Computed values

Compound; Symmetry; Case; Method; Result
Pt₃Sb; I4/mmm; p-type carriers; HSE06 + SOC; "Seebeck coefficient at 600 K (doping 1e+18 per cm³) -7 μV/K; Seebeck coefficient at 600 K (doping 1e+19 per cm³) -6 μV/K; Seebeck coefficient at 600 K (doping 1e+20 per cm³) -6 μV/K; Seebeck coefficient at 600 K (doping 1e+21 per cm³) 3 μV/K"
ZnZrNb2O8; P2; at 300 K; r2SCAN meta-GGA; "median free path (heat carriers) 13 nm; median speed (heat carriers) 2.9 km/s; median lifetime (heat carriers) 4.1 ps"
Cr₂MnAg₂S₆; C2/m; -; r2SCAN meta-GGA; "mean on site force constant (Ag) 78 N/m; mean on site force constant (Mn) 212 N/m; mean on site force constant (Cr) 200 N/m; mean on site force constant (S) 152 N/m"
Cu₃CaO₄; Pm3̄n; calculated at 600 K; r2SCAN meta-GGA; "lattice thermal conductivity 7.1 W/(m K); isotopically pure lattice thermal conductivity 7.2 W/(m K); lattice thermal conductivity in 100 nm grains 5.7 W/(m K); lattice thermal diffusivity 1.9 mm²/s; isochoric heat capacity 3.67 MJ/(m³ K); heat capacity weighted anharmonic linewidth percent of frequency 2.7"
SnMgCa; Pnma; conduction-band electrons; HSE06 + SOC; "highest power factor over relaxation time (300 K) 12 ×10¹⁰ W/(m K² s); highest power factor over relaxation time (600 K) 35 ×10¹⁰ W/(m K² s); highest power factor over relaxation time (900 K) 58 ×10¹⁰ W/(m K² s)"
sodalite-type Al₆Sr₄O₁₂S; -; conduction-band electrons; r2SCAN + SOC; "highest power factor over relaxation time (300 K) 2.7 ×10¹⁰ W/(m K² s); highest power factor over relaxation time (600 K) 7.6 ×10¹⁰ W/(m K² s); highest power factor over relaxation time (900 K) 14 ×10¹⁰ W/(m K² s)"
SnRh₂MgO₆; R3; calculated at 600 K; r2SCAN meta-GGA; "lattice thermal conductivity (a) 10 W/(m K); lattice thermal conductivity (b) 10 W/(m K); lattice thermal conductivity (c) 12 W/(m K)"
CaSr₂Se₃; Immm; -; r2SCAN and r2SCAN+rVV10; highest polar longitudinal frequency 236 cm-1